First-principles data

HSE06 on r2SCAN geometries predicts that an In atom (neighbours O at 2.05, 2.07, 2.18, 2.29 and 2.31 Å; nearest metal Ga at 3.11 Å; 2.08 Å from the defect) at an O vacancy holding one H (charge 0; as H on metal; the missing O was bonded to 1 In, 1 Ga and 2 Zn; nearest metals Ga at 2.0 Å, In at 2.1 Å, Zn at 2.1 Å, Ga at 2.9 Å and Zn at 3.3 Å) in amorphous InGaZnO4 (cooled at 3 K/ps) (remark: not checked against measurements; a learned potential made the glass; this method's Ga and In couplings were 30 to 70% too small in two measured radicals; the isotropic part lacks core polarization; this form is never the stable one in HSE06) has a ¹¹⁵In Fermi contact hyperfine coupling of 711 MHz, a principal hyperfine parameter A$_{ii}$ of ¹¹⁵In (smallest in magnitude) of 664 MHz, a ¹¹⁵In hyperfine interaction along the principal axis of second-strongest coupling of 669 MHz and a strongest principal hyperfine coupling to the indium-115 nucleus of 798 MHz.
HSE06 on r2SCAN geometries predicts that an In atom (neighbours O at 2.09, 2.12, 2.14, 2.16 and 2.37 Å; nearest metal Ga at 3.08 Å; 4.77 Å from the defect) at an O vacancy with one H 4.7 Å away (charge 0; as H on metal; the missing O was bonded to 1 In and 2 Zn; the metals nearest to the vacant site are In at 1.6 Å, Zn at 2.2 Å, Zn at 2.4 Å, Zn at 3.1 Å and Ga at 3.4 Å) in amorphous In-Ga-Zn oxide (In:Ga:Zn = 1:1:2) (remark: not checked against measurements; a learned potential made the glass; it may ionize in a larger cell; this method's Ga and In couplings were 30 to 70% too small in two measured radicals; the isotropic part lacks core polarization; this form is never the stable one in HSE06) has a ¹¹⁵In Fermi contact hyperfine coupling of 256 MHz, a principal hyperfine parameter A$_{ii}$ of ¹¹⁵In (smallest in magnitude) of 252 MHz, a ¹¹⁵In hyperfine interaction along the principal axis of second-strongest coupling of 252 MHz and a strongest principal hyperfine coupling to the indium-115 nucleus of 265 MHz.